Calculated properties

Compound  Space group  Case  Theory  Distance between Ag and its nearest neighbor As in the 0 charge state [Å]  Δr(Ag) from the lattice site, q = 0 [Å]  Distance between Ag and its nearest neighbor As in the -1 charge state [Å]  Δr(Ag) from the lattice site, q = -1 [Å]  Distance between Ag and its nearest neighbor As in the -2 charge state [Å]  Δr(Ag) from the lattice site, q = -2 [Å]
Al$_{2}$SbAs  P$\bar{4}$m2, tetragonal  silver replacing aluminum, an ordered alloy  HSE06  2.56  0.14  2.56  0.14  2.56  0.14